First-principles data

formula	space group	system	theory	calculated bandgap [eV]	experiment
rock-salt lanthanum monotelluride	#225	(110)-plane biaxial strain: -0.75%	r²SCAN	0.00	unstrained LaTe (NaCl type, Fm-3m): band gap = 0 eV (a metal, no gap)
Cs$_{2}$AlGaS$_{4}$	#5	-	GW (G0W0@PBEsol)	4.96	-
PbGeSSe	#25	-	WC	0.00	-
clausthalite (lead monoselenide)	-	(001) plane strained biaxially by +1.6%, remaining dimensions unchanged	GW (G0W0@PBE)	0.85	unstrained PbSe (Fm-3m): band gap = 0.28 eV (300 K, direct)